First-principles data

r2SCAN+rVV10 run on single-atom Ti adsorbate on free-standing penta-PdS2 monolayer (remark: an unsure charge correction; such values missed their lab check) finished: E(-2/-1) - E_VBM = 2.19 eV, E_CBM - E(-2/-1) = -0.75 eV, vacuum-aligned ε(-1/-2) = -3.57 eV
PBEsol (partly with r2SCAN force constants) + T-matrix run on alpha-Al2O3, Ge_{Al}, charge state -3, Ge relaxed off-center (remark: not checked against measurements; the defect's scattering is probably a little low; a weak resonance can come from the cell's size) finished: resonance frequency for phonon scattering = 2.7 THz
rev-vdW-DF2 run on a-SiO2 (4.1 OH/nm²), band of the torsion of OH bonded to Si (mixed with the bend of OH bonded to Hf and Si; one mode per cell) at the reacting site before the step O-H* + (O)2HfCl2* → (O)3HfCl* + HCl (earlier: HfCl4 binds at O-H and loses Cl as HCl, then the grafted group loses Cl as HCl to another O-H), in-plane cell area of 1.5 nm² (remark: not checked against measurements; one small patch, and a learned potential made the glass) finished: IR intensity per cell from the dynamic dipole normal to the surface = 0.1 km/mol
DFT-r2SCAN run on amorphous InGaZnO4 generated with a cooling rate of 270 K/ps, O atom (bonded to 3 In and 1 Ga; 2.96 Å from the defect) at interstitial H (charge -1; as H on metal; nearest metals Zn at 1.7 Å, In at 1.8 Å, Ga at 3.0 Å, Zn at 3.0 Å and Ga at 3.5 Å) (remark: such values missed their lab check; a learned potential made the glass; usually not the lowest form at this charge) finished: C_Q (e²qQ/h) of ¹⁷O = -2.47 MHz, asymmetry parameter η of the electric field gradient tensor = 0.72
r2SCAN + Boltzmann transport run on bcc Mo(211) with a single N adatom per supercell, surface area per cell: 146 Å² (remark: this method missed its lab check) finished: diffuse scattering fraction 1 - p (0 for specular scattering) = 0.567, ⟨Δρ·d⟩ per surface, average over current directions, thick film = 6.51 μΩ cm nm, one surface's contribution to (ρ − ρ_0)d in a thick film with current along [1-1-1] = 5.65 μΩ cm nm, one surface's contribution to (ρ − ρ_0)d in a thick film with current along [01-1] = 7.37 μΩ cm nm, diffuse scattering cross section per defect = 26.9 Å², defect-induced increase in the resistivity-thickness product, scaled to a defect density of 1 nm⁻² = 3.08 μΩ cm nm
DFT-HSE06 run on β-Si3N4, Sb_{N}, at the N site with 3 Si neighbors (average distance 1.74 Å), spin moment 1 μB in the -3 charge state and 0 μB in the -4 charge state (remark: it has rearranged away from the named sites; one charge is never the lowest (negative U); an unsure charge correction; such barriers missed their lab check, and real ones can be far lower) finished: ΔE_b for electron capture, q = -3 (classical, from potential energy curves along the configuration coordinate) = 0.01 eV, Marcus barrier height for electron trapping at the defect with charge -3 = 0.01 eV
r2SCAN with HSE06 band edges run on 3C-SiC, Pt_{i} (remark: a lower state may be missing; spin-orbit coupling matters here, and is left out; less sure for a partly filled d or f shell) finished: E(+1/+2) - E_VBM = 0.92 eV, E_CBM - E(+1/+2) = 1.30 eV, E(0/+1) - E_VBM = 1.35 eV, E_CBM - E(0/+1) = 0.88 eV
PBE0-D3(BJ) run on gaseous NbCl finished: μ = 3.74 D, HOMO eigenvalue = -5.39 eV, theoretical frontier orbital energy gap = 2.77 eV, zero point energy = 2.3 kJ mol⁻¹, absolute entropy at 298 K (standard state) = 260 J/(mol K), harmonic frequency of the strongest IR band = 389 cm-1
HSE06 on r2SCAN+rVV10 geometries run on Nb-doped 2H-MoS2 (P63/mmc, 12.5% of Mo sites substituted, 2.3×10²¹ cm⁻³), layered bulk, periodic dopants (q = 0), undoped r2SCAN+rVV10 cell, w/o SOC (remark: not checked against measurements) finished: depth of E_F below the valence-band edge for rigid undoped-host bands with the same hole count = 0.717 eV, density of states at E_F with the host bands unperturbed and E_F shifted to give the same hole concentration = 9.9e+21 per eV per cm³
r2SCAN+rVV10 run on wurtzite GaN with Ca on 16.7% of the cation sites and Ti on 16.7% of the cation sites, (0001) film at 0% biaxial strain, one quasi-random Ga32Ca8Ti8N48 cell finished: average Born effective charge of Ga perpendicular to the c axis = 2.76 e, average Born effective charge of Ga along the c axis = 2.84 e, average Born effective charge of Ca perpendicular to the c axis = 2.23 e, average Born effective charge of Ca along the c axis = 2.35 e, average Born effective charge of Ti perpendicular to the c axis = 3.47 e, average Born effective charge of Ti along the c axis = 3.71 e
harmonic transition-state theory on RPBE//rev-vdW-DF2 run on loss of H from cyclo[C(C(C)(CH3))CHCHC(C)CHCH]* to the surface, giving cyclo[C(C(C)(CH3))CHCC(C)CHCH]* + H*, on Ru(10-11) finished: log10 k_fwd (s⁻¹) at 200 °C = 5.9, log10 k_fwd (s⁻¹) at 300 °C = 7.2, log10 k_fwd (s⁻¹) at 400 °C = 8.1, log10 of the reverse rate constant in s⁻¹ at 300 °C, per site at unit coverages = 7.7
r2SCAN+rVV10 run on amorphous HfO2 with 6.7 OH per nm², tetrakis(dimethylamido)hafnium adsorbed on a full inhibitor layer of butylamine (bound by BuNH2 + OH* → C4H10N* + H2O; 4.2 per nm²), less one molecule per cell,, 1.19 nm² cell (remark: not checked against measurements; one patch of a glass that a learned potential made; the adsorbed precursor has a lower state, perhaps behind a barrier) finished: adsorption energy of the intact molecule, negative when bound = -0.89 eV